Computed values

ScGa2 on diamond(110) by r2SCAN → interfacial energy γ 3.57 J/m2
Co₂Si/BP(001) contact by r2SCAN → interfacial energy γ 1.61 J/m2
Ni₃Si/AlN(0001) contact by r2SCAN → interfacial energy γ 2.31 J/m2
NbRh₃/ZnTe(110) contact by r2SCAN → interfacial energy γ 1.28 J/m2
GdSi/Si(100) contact, with segregated As by r2SCAN → interfacial energy γ 0.65 J/m2
SnP₃/GaN(0001) contact by r2SCAN → interfacial energy γ 1.08 J/m2
CaSn3 on InP(001) by r2SCAN → interfacial energy γ -0.01 J/m2
Cr3Ga on AlP(001) by r2SCAN → interfacial energy γ 1.36 J/m2
Ti₂AlC/GaAs(110) contact by r2SCAN → interfacial energy γ -0.22 J/m2
Sc₃Si₅/InAlAs₂(001) contact by r2SCAN → interfacial energy γ 0.32 J/m2
Au₃Zn/c-BN(001) contact by r2SCAN → interfacial energy γ 4.52 J/m2
Ni₃Si/Si(110) contact, with segregated H by r2SCAN → interfacial energy γ 0.64 J/m2
TaB₂/Ge(100) contact by r2SCAN → interfacial energy γ 1.36 J/m2
PdSi/In₂AsP(110) contact by r2SCAN → interfacial energy γ 0.64 J/m2
YAg/4H-SiC(0001̄) contact by r2SCAN → interfacial energy γ 1.23 J/m2
FeB₄/Si(100) contact by r2SCAN → interfacial energy γ 1.48 J/m2